Calculated properties

[r2SCAN+rVV10 on rescaled r2SCAN geometries] orthorhombic dinickel silicide (space group Pnma, No. 62), one Br atom captured by the Si monovacancy, Br next to 10 Ni, including the vacancy's formation, Br taken from Br2 gas, removed Si referred to the pure element (remark: not checked against measurements): solution energy (without zero-point energy) = 4.37 eV, solution energy (with zero-point energy from r2SCAN) = 4.39 eV
[r2SCAN+rVV10] ferroelectric o-phase (Pca21) Hf0.5Zr0.5O2 (001) layer between two grounded Ti-terminated TiN (111) contacts, 8 cation planes thick, ordered alloy, rock-salt TiN strained to fit the film, abrupt single-domain model, polarization counted from cubic fluorite, with Sc in place of all the outermost cations and 1/2 O removed for each outermost cation at its top interface, polarized toward the top interface, at the interface that the polarization points away from (remark: not checked against measurements; the film became distorted at an interface): areal density of contacts from the film's O to the electrode's Ti = 22.7 per nm², shortest length of contacts from the film's O to the electrode's Ti = 2.08 Å, mean length of contacts from the film's O to the electrode's Ti = 2.16 Å, areal density of contacts from the film's Zr to the electrode's Ti = 13.9 per nm², shortest length of contacts from the film's Zr to the electrode's Ti = 2.90 Å, mean length of contacts from the film's Zr to the electrode's Ti = 3.46 Å
[PBEsol] monoclinic (P21/c) Hf0.5Zr0.5O2 with Sc on 9.38% of the cation sites and V on 9.38% of the cation sites, stress-free, one quasi-random Hf13Zr13Sc3V3O64 cell (remark: not checked against measurements): shortest edge of the pseudocubic cell = 5.080 Å, middle edge of the pseudocubic cell = 5.135 Å, longest edge of the pseudocubic cell = 5.304 Å
[rev-vdW-DF2] Si3H8* → SiH3SiH2SiH2* + H* over Si-terminated TaSi2(10-12) in the presence of 7.9 CH3O per nm², 1.53 nm² cell (remark: this method missed its lab check on clean surfaces' barriers; the surface itself rearranges; the layer rearranges into a lower form than its reference; an adsorbed state may be short-lived; it may split as it lands; the layer has a lower arrangement that the search missed; counts from the reactant's rearranged layer; the top may be too high, as its layer is in a higher form than the reactant's; the search may have missed a lower arrangement of the layer; may include a further rebuilding of the surface; getting through the layer probably has a higher barrier): activation barrier from the adsorbed reactant = 1.16 eV
[PBEsol] monoclinic zirconium dioxide (space group P21/c, No. 14), baddeleyite structure, axes a < b < c, β = 99°, in shear on (110) along [00-1], other stresses relaxed: true shear stress (at 12.2% shear strain) = 7.00 GPa
[r2SCAN+rVV10] ZB AlN containing 4.17% boron and 4.17% lutetium (cation basis), stress-free, one quasi-random Al44B2Lu2N48 cell: effective coordination number of Al = 4.0, mean bond length of Al = 1.892 Å, effective coordination number of Lu = 4.0, mean bond length of Lu = 2.119 Å, effective coordination number of B = 3.9, mean bond length of B = 1.675 Å
[DD-PBE0 on HSE06 geometries] alpha-aluminum oxide, Ta replacing Al, charge -3, spin 1/2, about C1 symmetry, nucleus: O with 3 Al at 1.75 to 1.89 Å and 1 Ta at 2.10 Å, 2.1 Å from the atom with the most spin (remark: this charge is never the stable one): isotropic ¹⁷O hyperfine coupling a = -1.33 MHz, axial ¹⁷O hyperfine coupling b (A∥ = a + 2b) = -7.51 MHz, quadrupole coupling eQVzz/h of ¹⁷O = 2.60 MHz, net spin on the atom (in its Voronoi cell) = 0.064 electrons
[r2SCAN] amorphous In-Ga oxide (In:Ga = 2:1), O atom (bonded to 3 Ga; 2.49 Å from the defect) at an O vacancy holding one H (charge +1; as H on metal; the missing O was bonded to 2 In and 1 Ga; nearest metals Ga at 1.9 Å, In at 2.1 Å, In at 2.4 Å, Ga at 3.0 Å and In at 3.1 Å) (remark: such values missed their lab check; a learned potential made the glass): quadrupole coupling C_Q of ¹⁷O = 5.59 MHz, field-gradient asymmetry η = 0.48
[HSE06 + transition-state theory with a kT/h prefactor] near-interface Si dangling bond with two Si and one Ge back-bonds in the HfO2/SiO2/Si-strained Si0.5Ge0.5(001) stack, 0.6 Å into the Si0.5Ge0.5 from interface 4, the lower (001) face of Si0.5Ge0.5 against SiO2, total charge +1, reaction: Si-H + H on an anion → bare Si + H2 (remark: one path at one site in one model; the reactants have a lower arrangement; this method missed its lab check): log10 of the zero-point-corrected forward rate per second (at 125 °C) = -0.6, log10 of the zero-point-corrected forward rate per second (at 400 °C) = 5.2
[rev-vdW-DF2] bare Ru(0001) surface, band of the wag of H bonded to Ru and Si (mixed with the symmetric Ru-Si stretch of SiH bonded to three Ru; the lower in wavenumber of 2 such; one mode per cell) at the reacting site before the step Cl* + SiH3* → SiH3Cl (earlier: SiH3Cl dissociates at its bond to Cl), 1.0 nm² cell (remark: not checked against measurements): infrared intensity (per cell, field normal to the surface) = 0.6 km/mol
[DD-r2SCAN] wurtzite aluminum nitride (space group P63mc, No. 186), Sb replacing N, net spin 3 μB at charge +3 and 2 μB at charge +2 (remark: the spin is unsure): transition level above valence band (+3/+2) = 1.32 eV, transition level below conduction band (+3/+2) = 5.33 eV
[r2SCAN+rVV10] polar orthorhombic (Pca21) Hf0.5Zr0.5O2 with Ba on 3.12% of the cation sites and Ta on 6.25% of the cation sites, stress-free, one quasi-random Zr15Hf14Ta2BaO64 cell: volume per cation site = 33.85 Å³, mean polar displacement of the anions from their fluorite sites = 0.292 Å
[RPBE ΔSCF on r2SCAN+rVV10 geometries] pristine Co(0001), surface Co atom (bonded to 9 Co, and to C of the adsorbate; 0.4 Å above the adsorbate-free surface's top heavy atom) beside intact adsorbed 1,3-dimethylimidazol-2-ylidene, coverage 1.19 per nm² (remark: its lab check passed, but had no case like this; about the mean of a spin-split line): core-level Co 2p3/2 binding-energy shift (relative to the substrate's own line) = -0.03 eV
[r2SCAN] polar orthorhombic (Pca21) HfO2 with N on 3.12% of the anion sites and compensating vacancies on 1.56% of the O sites, clamped to the polar phase's (111) plane at +2% biaxial strain, in its own lowest orientation, Hf32O61N2 cell (remark: not checked against measurements): shortest edge of the pseudocubic cell = 5.075 Å, middle edge of the pseudocubic cell = 5.104 Å, longest edge of the pseudocubic cell = 5.302 Å
[r2SCAN] 4H-silicon carbide (space group P63mc, No. 186), defect pair of a native C interstitial and Sc replacing Si, 4H polytype, charge 0, Cs symmetry, atom: the defect's C, with 1 C, 1 Si and 1 Sc as neighbours: single-atom (Einstein) wavenumber (stiffest axis, with all other atoms held) = 1288 cm-1, single-atom (Einstein) wavenumber (middle axis, with all other atoms held) = 606 cm-1, single-atom (Einstein) wavenumber (softest axis, with all other atoms held) = 408 cm-1
[PBEsol] OH-terminated α-cristobalite SiO2(101) with 4.9 single Si-OH groups per nm², band of the antisymmetric Si-O stretch of O bonded to C and Si (mixed with the O-C stretch of CH3 bonded to O; one mode per cell) at the reacting site after the step O-H* + SiPh(OMe)3 → O-SiPh(OMe)2* + MeOH, 1.6 nm² cell (remark: not checked against measurements; another conformer than in r2SCAN+rVV10; the product may have lower forms): infrared intensity (per cell, field normal to the surface) = 7.0 km/mol
[ωB97X-D3(BJ)] the gas-phase oxidative addition Ir(MeCp) + SiHCl3 → IrH(SiCl3)(MeCp) (remark: an atom bridges the metal and another atom in the product): Hirshfeld charge on the Ir in the product = 0.00 e
[binary-encounter-Bethe (BEB) theory on G0W0 levels//ωB97X-D3(BJ)] gaseous GaBr3(SMe2), name: tribromo(dimethyl sulfide)gallium (remark: this method missed its lab check): peak total electron-impact ionization cross section = 25.4 Å²
[RPBE ΔSCF on r2SCAN+rVV10 geometries] bare NiSi(010), in the setting Pnma, whose b is the shortest axis, Ru atom (bonded to H and 6 C, and to 2 Si and Ni of the surface) of intact adsorbed Ru(EtCp)2, coverage 0.44 per nm² (remark: not checked against measurements; the thin slab distorts; the surface is metastable, as it has a lower form; partly dissociated, with a bond stretched by over 18%; less sure for a transition metal in a compound): core-level Ru 3d5/2 binding-energy shift (relative to Ru bonded to 10 C in gaseous Ru(EtCp)2, after adding the adsorbate-free surface's work function) = -0.82 eV
[r2SCAN] carbon substituting for hafnium near the interface of amorphous HfO2 on amorphous InGaZn4O7, 1.2 Å into the amorphous HfO2 from interface 1, at a site bonded to 5 O (remark: one site in one model; a metastable level in HSE06; includes a wider rearrangement of the stack; involves a charge at which the stack's own anions bond to each other; the same calculation in HSE06 missed its lab check): transition level above valence band of amorphous InGaZn4O7 (+2/+1) = 1.20 eV
[PBEsol on r2SCAN+rVV10 geometries] CoAl/Hf0.5Zr0.5O2/CoAl capacitor (polar Pca2_1 (001) film, (110) electrodes, short-circuited), 8 cation planes thick, ordered alloy, CsCl-type CoAl strained to fit the film, abrupt single-domain model, polarization counted from cubic fluorite (remark: not checked against measurements; the electrode is strained by up to 6.9%; sensitive to spin): out-of-plane electric field in the film (negative if it opposes the polarization) = 6.1 MV/cm
[PBEsol on r2SCAN geometries] cubic rhodium aluminide (space group Pm-3m, No. 221), vacancy-mediated Pt diffusion, on Al's site, paired with a vacancy of Al (remark: not checked against measurements): solute-vacancy binding energy (positive if they attract) = -0.12 eV
[HSE06 at r2SCAN's lattice] hexagonal La2O3 (space group P-3m1), N on O's site next to a vacancy of La, charge +1, at a 4-fold site of O, C1 symmetry, local vibrational mode: the 3rd highest of 3 (remark: its lab check passed, but had no case like this): harmonic wavenumber = 694 cm-1
[harmonic transition-state theory on optB88-vdW//rev-vdW-DF2] reaction Si(CH3)2(OCH(CH2N(CH3)2)(CH3))* → Si(CH3)(OCH(CH2N(CH3)2)(CH3))* + CH3* on Ni(111) (remark: the same calculation in rev-vdW-DF2 missed its lab check on barriers): log10 of the forward rate constant in s⁻¹ (200 °C) = 6.1, log10 of the forward rate constant in s⁻¹ (300 °C) = 7.2, log10 of the forward rate constant in s⁻¹ (400 °C) = 8.0, log10 of the backward rate constant in s⁻¹ (300 °C, per site at unit coverages) = 6.7